DFT results

[RPBE] In2MnAlO6 (space group P-3m1, trigonal), 2:2 superlattice: magnetic moment = 0.37 μ_B/atom
[PBE] Ni (space group Fm-3m): magnetic moment = 0.62 μ_B/atom; vs measured: saturation moment per atom 0.606 μB (at absolute zero)
[PBE+D3(BJ)] NiClBr, 2D form, two monolayers stacked with a 180° twist, chlorine above nickel: magnetic moment = 0.67 μ_B/atom
[PBE] CrFeCN (space group P-6m2, hexagonal), 3:3 superlattice: magnetic moment = 0.69 μ_B/atom
[r2SCAN] TiAu (space group P-6m2, hexagonal), 1:1 superlattice: magnetic moment = 0.50 μ_B/atom
[PBE] MgVAs2 (space group P63/mmc, hexagonal): magnetic moment = 0.20 μ_B/atom
[rSCAN] C38-type MnAlGe: magnetic moment = 0.72 μ_B/atom; vs measured: saturation moment per atom 0.567 μB (Cu2Sb type, spontaneous moment)
[PBEsol] ZrCrN2 (space group P4/mmm, tetragonal): magnetic moment = 0.73 μ_B/atom
[PBEsol] FePtNi2 (space group Pmm2, orthorhombic): magnetic moment = 1.17 μ_B/atom
[LDA] VTe2, 2D form, two monolayers stacked with a 180° twist, tellurium above vanadium: magnetic moment = 0.23 μ_B/atom
[PBEsol] Cu2CoSn (space group Cmcm, orthorhombic) (remark: doubtful): magnetic moment = 0.00 μ_B/atom
[LDA] ZnMnS2 (space group P3m1): magnetic moment = 1.25 μ_B/atom
[PBE] PtNi2Cu (space group P3m1, trigonal): magnetic moment = 0.34 μ_B/atom
[LDA] CdNiO2 (space group P3m1, trigonal): magnetic moment = 0.47 μ_B/atom
[PBEsol] Ce2TeI2, 2D form, bilayer, parallel stacking, I over Te: magnetic moment = 0.46 μ_B/atom
[PBE] VTeSe, 2D form, two monolayers stacked with a 180° twist, selenium above vanadium: magnetic moment = 0.29 μ_B/atom